crystal; system; method; remark; result
clean β-Si₃N₄(0001) surface; "band of the N-C stretch of CH3 bonded to N (mixed with the C-C stretch of CH3 bonded to C; the lower in wavenumber of 2 such; one mode per cell) at the reacting site after the step Hf(NEtMe)4 → Hf(NEtMe)3* + NEtMe*, 1.5 nm² supercell"; rev-vdW-DF2; "such values missed their lab check in r2SCAN+rVV10; the product may have lower forms"; harmonic wavenumber 968 cm-1
non-crystalline In-Zn oxide of metal composition In:Zn = 2:1; "H atom (of a hydroxyl; nearest O at 0.983 and 1.95 Å; its O has In at 2.22 Å (which has 6 O), In at 2.25 Å (6 O), In at 2.37 Å (6 O)) at interstitial H (charge +1; as a hydroxyl; nearest metals In at 2.7 Å, In at 2.8 Å, Zn at 2.8 Å, In at 2.9 Å and In at 3.1 Å)"; HSE06 on r2SCAN geometries; "such values missed their lab check, which had only other elements; a learned potential made the glass"; "quadrupole coupling C_Q of ²H 0.244 MHz; field-gradient asymmetry η 0.03"
Si–N bond-breaking reaction between H₂F₃⁻ and a cluster mimicking silicon nitride (Si(NH₂)(OH)₂-NHSiH₃) under aqueous conditions; 3 extra explicit H2O, [etchant] = 1 M, associative pathway; PBE0-D3(BJ)/SMD//B3LYP-D4; this method missed its lab check; "Gibbs energy of the reactant complex relative to the separated reactants (25 °C) -5.5 kJ/mol; Gibbs energy of the first transition state relative to the separated reactants (Si-F forms, 25 °C) 18.3 kJ/mol; Gibbs energy of the first intermediate relative to the separated reactants (adduct, 25 °C) -34.2 kJ/mol; Gibbs energy of the second transition state relative to the separated reactants (H transfer, 25 °C) -4.2 kJ/mol; Gibbs energy of the second intermediate relative to the separated reactants (adduct, 25 °C) -28.1 kJ/mol; Gibbs energy of the third transition state relative to the separated reactants (Si-N breaks, 25 °C) -1.3 kJ/mol"
tin silicate model compound SiF₃-OSn(OH)₃ undergoing Si–O cleavage by HF combined with H₃O⁺ in aqueous medium; associative reaction path, 1 M etchant as a preformed complex, 3 added explicit waters; LC-ωPBE-D3(BJ)/SMD//B3LYP-D4; "this method missed its lab check; the change with temperature is unreliable; the metal has fewer neighbors than in many solids, so may react far more easily than its film; the metal may hold too few waters; forms with a further bridge, which can be much lower, were left out"; log10 of the Eyring rate per bond in s⁻¹ (80 °C, 1 mol/L of preassociated etchant) 7.7